When T′-Nd2CuO4 [I4/mmm] is calculated with r2SCAN+U, the crystal density is 7.21 g cm⁻³. Experimentally, it has a density of 7.3 g/cm³ (tetragonal).
We ran r2SCAN+rVV10 on VHBr [Pmmn] and found that its crystal density is 4.36 g cm⁻³, its formation energy with respect to competing phases is 193 meV atom⁻¹ and its cohesive energy E_c is 3.51 eV atom⁻¹.
We ran r2SCAN on Hf₂TiN₄ [Pbam] and found that its crystal density is 9.90 g cm⁻³, its formation energy with respect to competing phases is 61 meV atom⁻¹ and its cohesive energy E_c is 6.98 eV atom⁻¹.
We ran r2SCAN on Ta₇B₂ [P2/m] and found that its crystal density is 15.56 g cm⁻³, its formation energy with respect to competing phases is 100 meV atom⁻¹, its cohesive energy E_c is 7.88 eV atom⁻¹ and its total DOS at the Fermi energy is 0.71 per eV per atom.
When SrMn₃O₄ [P2₁] is calculated with r2SCAN+U, the crystal density is 4.79 g cm⁻³ and the formation energy with respect to competing phases is 26 meV atom⁻¹.
When CsSr₄YAs₄ [Pmn2₁] is calculated with r2SCAN, the crystal density is 3.91 g cm⁻³, the formation energy with respect to competing phases is 131 meV atom⁻¹ and the cohesive energy E_c is 3.55 eV atom⁻¹.
When Cs2AgErBr6 [Fm-3m] is calculated with r2SCAN, the crystal density is 4.81 g cm⁻³ and the formation energy with respect to competing phases is -6 meV atom⁻¹.
When SrCuS2O6 [P-1] is calculated with r2SCAN, the crystal density is 3.37 g cm⁻³, the formation energy with respect to competing phases is 69 meV atom⁻¹ and the cohesive energy E_c is 4.64 eV atom⁻¹.
We ran r2SCAN on FeNi4Sn4 [P63/mmc] and found that its crystal density is 8.74 g cm⁻³, its formation energy with respect to competing phases is 68 meV atom⁻¹, its cohesive energy E_c is 4.12 eV atom⁻¹ and its total DOS at the Fermi energy is 0.39 per eV per atom.
When ordered Hf₀.₅Ti₀.₅Fe₂ [F-43m] is calculated with r2SCAN, the crystal density is 8.96 g cm⁻³, the formation energy with respect to competing phases is -3 meV atom⁻¹, the cohesive energy E_c is 5.19 eV atom⁻¹ and the total DOS at the Fermi energy is 0.59 per eV per atom.
When TiPtPb [F-43m] is calculated with r2SCAN, the crystal density is 11.99 g cm⁻³, the formation energy with respect to competing phases is 55 meV atom⁻¹ and the cohesive energy E_c is 5.00 eV atom⁻¹.
We ran r2SCAN+rVV10 on Co₂BPSe₆ [Pmn2₁] and found that its crystal density is 5.85 g cm⁻³, its formation energy with respect to competing phases is 168 meV atom⁻¹, its cohesive energy E_c is 3.75 eV atom⁻¹ and its total DOS at the Fermi energy is 0.22 per eV per atom.
We ran r2SCAN on Nb₃CrGaN [P2₁3] and found that its crystal density is 7.96 g cm⁻³, its formation energy with respect to competing phases is 65 meV atom⁻¹, its cohesive energy E_c is 5.68 eV atom⁻¹ and its total DOS at the Fermi energy is 0.32 per eV per atom.
We ran r2SCAN on CrAg [P4/nmm] and found that its crystal density is 8.70 g cm⁻³, its formation energy with respect to competing phases is 26 meV atom⁻¹, its cohesive energy E_c is 3.15 eV atom⁻¹ and its total DOS at the Fermi energy is 0.21 per eV per atom.
We ran r2SCAN+rVV10 on SiSe [Cmcm] and found that its crystal density is 3.62 g cm⁻³, its formation energy with respect to competing phases is 49 meV atom⁻¹, its cohesive energy E_c is 4.09 eV atom⁻¹ and its total DOS at the Fermi energy is 0.01 per eV per atom.
We ran r2SCAN on GdB2C [Pmma] and found that its crystal density is 6.89 g cm⁻³, its formation energy with respect to competing phases is 59 meV atom⁻¹, its cohesive energy E_c is 6.50 eV atom⁻¹ and its total DOS at the Fermi energy is 0.26 per eV per atom.
When Ni₄AlPSe₄ [P-3m1] is calculated with r2SCAN+rVV10, the crystal density is 5.81 g cm⁻³, the formation energy with respect to competing phases is 29 meV atom⁻¹ and the cohesive energy E_c is 4.32 eV atom⁻¹.
When Sc₂CHF [P3m1] is calculated with r2SCAN+rVV10, the crystal density is 3.56 g cm⁻³, the formation energy with respect to competing phases is 24 meV atom⁻¹ and the cohesive energy E_c is 5.60 eV atom⁻¹.
We ran r2SCAN on CaNiAu5As3 [Pm] (no spin) and found that its crystal density is 11.62 g cm⁻³, its cohesive energy E_c is 3.55 eV atom⁻¹ and its total DOS at the Fermi energy is 0.289 per eV per atom.
When Ni₂Ir₂S₅ [P-1] is calculated with r2SCAN+rVV10, the crystal density is 8.03 g cm⁻³, the formation energy with respect to competing phases is 23 meV atom⁻¹ and the cohesive energy E_c is 4.98 eV atom⁻¹.
When CrReF₇ [P2₁] is calculated with r2SCAN+U+rVV10, the crystal density is 5.14 g cm⁻³ and the total DOS at the Fermi energy is 0.365 per eV per atom.
When Cr5Te8 [P-3m1] is calculated with r2SCAN, the crystal density is 6.30 g cm⁻³, the cohesive energy E_c is 3.17 eV atom⁻¹ and the total DOS at the Fermi energy is 0.324 per eV per atom.
We ran r2SCAN on BaNi₂Fe₂N₄ [Pm] and found that its crystal density is 6.06 g cm⁻³, its formation energy with respect to competing phases is 79 meV atom⁻¹, its cohesive energy E_c is 4.70 eV atom⁻¹ and its total DOS at the Fermi energy is 0.22 per eV per atom.
We ran r2SCAN on Sc₃B₄C [R-3m] and found that its crystal density is 3.65 g cm⁻³, its formation energy with respect to competing phases is 61 meV atom⁻¹, its cohesive energy E_c is 6.32 eV atom⁻¹ and its total DOS at the Fermi energy is 0.16 per eV per atom.